Calculated properties

With transition-state theory on r2SCAN+rVV10, we obtain for the reaction O-H* + HfI4 → O-HfI3* + HI at a full inhibitor layer of bis(dimethylamino)dimethylsilane (bound by SiMe2(NMe2)2 + H* → SiC4H12N* + C2H7N; 2.1 per nm²) on a-SiO2 (4.1 OH/nm²) (lateral cell area 1.45 nm², under 10 Pa of gas) (remark: not checked against measurements; one patch of a glass that a learned potential made; the slab has a lower form; with estimated vibrations) a log10(r_net / s⁻¹) per site at 150 °C, competing reactions neglected of -0.6, a log10(r_net / s⁻¹) per site at 250 °C, competing reactions neglected of -0.8 and a log10(r_net / s⁻¹) per site at 350 °C, competing reactions neglected of -1.0.